Calculated properties

Crystal, Space group, Functional, g(EF) [per eV per atom]
Ir₂Ti₂Sr, "I4/mmm, tetragonal", r2SCAN meta-GGA, 0.86
Ca4NiPt, C2/c, r2SCAN meta-GGA, 0.49